Simulation summary

Formula & Space group & System & Functional & Remark & Result \\
\hline
monoclinic Ga$_{2}$InScN$_{4}$ & Cm & - & hybrid DFT (HSE06) & - & highest zone-centre vibration of the computed cell 676.4 cm⁻¹ \\
triclinic PbSn$_{5}$Si$_{4}$Ge$_{2}$ & P1 & - & DFT (PBEsol) & - & highest zone-centre vibration of the computed cell 373.7 cm⁻¹; energy of mixing from Sn3Si2Ge and Pb3Si2Ge in the Imm2 structure 7.116 meV/atom \\
cubic Ir$_{4}$ZrHf$_{3}$As$_{4}$ & P$\bar{4}$3m & - & DFT (PBEsol) & - & highest zone-centre vibration of the computed cell 240.1 cm⁻¹; energy of mixing from ZrIrAs and HfIrAs in the F-43m structure -0.388 meV/atom \\
SnGe3Te4 & Pm-3m & - & DFT (LDA) & - & highest zone-centre vibration of the computed cell 130.8 cm⁻¹ \\
MgAlGaO4 & Cmc21 & - & hybrid DFT (HSE06) & - & highest zone-centre vibration of the computed cell 782.1 cm⁻¹; energy of mixing from MgAl2O4 and MgGa2O4 in the Cmcm structure 6.121 meV/atom \\
In2GaAlP4 & Cm & - & GFN1-xTB (tight binding) & - & highest zone-centre vibration of the computed cell 401.0 cm⁻¹ \\
triclinic ScLu$_{3}$La$_{4}$O$_{12}$ & P$\bar{1}$ & - & PET-OMAD-S+D3(BJ) (machine-learned potential) & - & highest zone-centre vibration of the computed cell 575.0 cm⁻¹; energy of mixing from LaLuO3 and LaScO3 in the Pnma structure 0.747 meV/atom \\
MnFeAl3 & Cmcm & - & DFT (r2SCAN) & doubtful & highest zone-centre vibration of the computed cell 368.0 cm⁻¹ \\
B4As3P & Cm & - & PET-OMAD-S (machine-learned potential) & - & highest zone-centre vibration of the computed cell 729.3 cm⁻¹; energy of mixing from BAs and BP in the P63mc structure 11.64 meV/atom \\
HfSn3O8 & I-42m & - & DFT (PBEsol) & - & highest zone-centre vibration of the computed cell 712.9 cm⁻¹ \\
orthorhombic PbHf$_{3}$O$_{8}$ & Immm & - & PET-MAD-S 1.6 (machine-learned potential) & - & highest zone-centre vibration of the computed cell 773.0 cm⁻¹ \\
Ca3SiO5 & P-43m & - & DFT (r2SCAN) & - & highest zone-centre vibration of the computed cell 934.9 cm⁻¹ \\
tetragonal Ni$_{2}$V & I4/mmm & - & PET-OMat-S (machine-learned potential) & - & highest zone-centre vibration of the computed cell 284.6 cm⁻¹ \\
tetragonal Cu$_{2}$NiCoRu$_{2}$Ti$_{6}$ & I4mm & - & PET-OMat-S (machine-learned potential) & - & highest zone-centre vibration of the computed cell 296.7 cm⁻¹ \\
triclinic Zn$_{2}$TeS & P1 & - & rVV10 & - & highest zone-centre vibration of the computed cell 307.7 cm⁻¹; energy of mixing from ZnTe and ZnS in the R-3m structure 20.03 meV/atom \\
PdNiCuIn & P-1 & - & DFT (PBEsol) & - & highest zone-centre vibration of the computed cell 236.6 cm⁻¹ \\
YBiO2Se & I4mm & - & DFT (PBEsol) & - & highest zone-centre vibration of the computed cell 564.1 cm⁻¹ \\
orthorhombic NiMgO$_{2}$ & Pmmm & -3% uniaxial strain along [001] & PET-OMat-S (machine-learned potential) & - & highest zone-centre vibration of the computed cell 562.5 cm⁻¹; energy relative to the unstrained cell 7.130 meV/atom; uniaxial stress, positive in tension -8.515 GPa \\
monoclinic HgZn$_{2}$Se$_{2}$Te & Cm & - & DFT (PBEsol) & - & highest zone-centre vibration of the computed cell 209.1 cm⁻¹ \\
tetragonal Al$_{4}$PtNi & P4/mmm & - & EAM (force field) & - & highest zone-centre vibration of the computed cell 313.6 cm⁻¹; energy of mixing from PtAl2 and NiAl2 in the Fm-3m structure 12.52 meV/atom \\
tetragonal Si$_{3}$GeO$_{8}$ & P$\bar{4}$ & - & DFT (PBEsol) & - & highest zone-centre vibration of the computed cell 1125 cm⁻¹; energy of mixing from SiO2 and GeO2 in the I-42d structure 10.39 meV/atom \\
orthorhombic WB$_{2}$ (tungsten diboride) & Cmmm & - & MACE-MPA-0 (machine-learned potential) & - & highest zone-centre vibration of the computed cell 870.7 cm⁻¹ \\
ZnInPTe & R3m & - & MACE-MPA-0+D3(BJ) (machine-learned potential) & - & highest zone-centre vibration of the computed cell 328.2 cm⁻¹ \\
CuInAl2Ga2O8 & Imm2 & - & DFT (r2SCAN) & - & highest zone-centre vibration of the computed cell 761.4 cm⁻¹; energy of mixing from CuInAl4O8 and CuInGa4O8 in the F-43m structure 3.020 meV/atom \\